Simulation summary

We ran ωB97M-V//r2SCAN+rVV10 on the reaction O-H* + AlMe2(OiPr) → O-AlMe(OiPr)* + CH4 (AlMe2(OiPr) = isopropoxodimethylaluminium) at a full inhibitor layer of bis(dimethylamino)dimethylsilane (bound by SiMe2(NMe2)2 + H* → SiC4H12N* + C2H7N; 2.1 per nm²), less one molecule per cell, on a-SiO$_2$ (4.1 OH/nm²) (surface cell area 1.45 nm²) (remark: not checked against measurements; one patch of a glass that a learned potential made; the reference layer relaxed to a lower form; the slab has a lower form) and found that its ΔE$_{TS}$ (vs. separated reactants) is -0.28 eV, its activation barrier relative to the adsorbed state is 1.30 eV, its ΔE$_{TS}$, inhibited minus uninhibited surface, each at its best site is 0.66 eV, its reaction energy to the adsorbed products, relative to the separated reactants is -2.00 eV and its E(separated products) − E(separated reactants) is -1.82 eV.